crystal & system & theory & remark & solute binding energy at the most stable site relative to a substitutional site in bulk Rh, negative if bound [eV] \\
\hline
Sn-doped Σ3 (112)[1$\bar{1}$0] symmetric tilt grain boundary of fcc Rh & 1 solute atom per 0.71 nm² & r²SCAN & this method missed its lab check & -0.31 \\